Calculated properties

We ran optPBE-vdW on a free-standing 2D crystal of TiS2 (P63mc, hexagonal) (1 ML) and found that its formation energy is -1.40 eV/atom.
We ran HSE06+D3(BJ) on a free-standing 2D crystal of MoReS3Se (Cm, monoclinic) (1 ML) (remark: doubtful: it includes the strain energy of another functional's geometry) and found that its formation energy is -0.52 eV/atom.
When Sc2PAs (R-3m) is calculated with MACE-MPA-0 (machine-learned potential), the formation energy is -1.44 eV/atom.
We ran HSE06 on K2Li2TiSe4 (C222, orthorhombic) and found that its formation energy is -1.41 eV/atom.
When Nb3W2Mo (P4mm, tetragonal) is calculated with PET-OMAD-S (machine-learned potential), the formation energy is -0.06 eV/atom.
When MgHgGePbP4 (I-4, tetragonal) is calculated with LDA, the formation energy is -0.04 eV/atom.
When Sr2Ir2Si5Ge (Amm2) is calculated with rMS-RPBEl (remark: doubtful: it includes the strain energy of another functional's geometry), the formation energy is -0.54 eV/atom.
We ran OFR2 on monoclinic AgCNS (remark: doubtful: it includes the strain energy of another functional's geometry) and found that its formation energy is 0.21 eV/atom. In experiments on it, the formation enthalpy is 21 kcal/mol.